Simulation summary

Calculations on orthorhombic Sr(OH)2 in Pnma, no. 62 with B3LYP yield a heat of formation of -2.0 eV/atom. Experiment gives it a formation enthalpy of -968.9 kJ/mol (298 K).